| formula | space group | method | result |
|---|---|---|---|
| orthorhombic Y3RuSn2 | Pnma, no. 62 | r2SCAN | closest Ru–Sn contact distance 2.71 Å; closest Y–Ru contact distance 2.86 Å |
| La3As2Se | P-3m1 | r2SCAN+rVV10 | closest La–As contact distance 3.01 Å; closest La–Se contact distance 3.12 Å |
| tetragonal Y2Cu4ZnSi3 | P-4m2, no. 115 | r2SCAN | closest Cu–Si contact distance 2.30 Å; closest Cu–Zn contact distance 2.41 Å; closest Y–Si contact distance 3.03 Å |
| tetragonal Ni9PtGe2 | P4/mmm, no. 123 | r2SCAN | closest Ni–Ge contact distance 2.49 Å; nearest-neighbour spacing d(Ni–Ni) 2.49 Å; closest Ni–Pt contact distance 2.53 Å |
| orthorhombic Mg6Pt5Au | Cmmm, no. 65 | r2SCAN | closest Mg–Pt contact distance 2.72 Å; closest Mg–Au contact distance 2.79 Å |
| monoclinic K2LiCu2Cl6 | C2/m, no. 12 | r2SCAN+U+rVV10 | closest Cu–Cl contact distance 2.18 Å; closest Li–Cl contact distance 2.52 Å; closest K–Cl contact distance 3.11 Å |
| SrScPd2Al | I-4m2 | r2SCAN | closest Pd–Al contact distance 2.65 Å; closest Sc–Pd contact distance 2.65 Å; closest Sr–Pd contact distance 3.34 Å |
| Tl3Ca2PaS6 | C2/m | r2SCAN+rVV10 | closest Pa–S contact distance 2.65 Å; closest Ca–S contact distance 2.83 Å; closest Tl–S contact distance 3.17 Å |
| monoclinic CsTlVCl6 | C2, no. 5 | r2SCAN+U+rVV10 | closest V–Cl contact distance 2.30 Å; closest Tl–Cl contact distance 3.04 Å; closest Cs–Cl contact distance 3.34 Å |
| ZrIn | P4/mmm | r2SCAN | closest Zr–In contact distance 3.14 Å |
| cubic LaAu4In | F-43m, no. 216 | r2SCAN | nearest-neighbour spacing d(Au–Au) 2.81 Å; closest Au–In contact distance 3.31 Å; closest La–Au contact distance 3.31 Å |
| monoclinic CsRb3In2I6 | C2/m, no. 12 | r2SCAN+rVV10 | closest In–I contact distance 3.46 Å; closest Rb–I contact distance 3.54 Å; closest Cs–I contact distance 3.71 Å |